We ran r2SCAN on YMg [#65] and found that its resistivity times mean free path along worst axis is 60.3 ×10⁻¹⁶ Ω m².
When LaAgSn [P63mc] is calculated with r2SCAN, the resistivity times mean free path along worst axis is 370 ×10⁻¹⁶ Ω m².
When VPdAl2 [P4/mmm] is calculated with r2SCAN, the resistivity times mean free path along worst axis is 25.9 ×10⁻¹⁶ Ω m².
We ran r2SCAN on Mg8AgZn2 [#71] and found that its resistivity times mean free path along worst axis is 15.5 ×10⁻¹⁶ Ω m².
We ran r2SCAN on Mg5Rh2 [#166] and found that its resistivity times mean free path along worst axis is 20.6 ×10⁻¹⁶ Ω m².
When BaMgSn6 [#123] is calculated with r2SCAN, the resistivity times mean free path along worst axis is 86.2 ×10⁻¹⁶ Ω m².
When SrNbIr2Al [#119] is calculated with r2SCAN, the resistivity times mean free path along worst axis is 16.8 ×10⁻¹⁶ Ω m².
When Co2Ni3Pt2 [#12] is calculated with r2SCAN, the resistivity times mean free path along worst axis is 11.1 ×10⁻¹⁶ Ω m² and the spin polarisation of current is 44 %.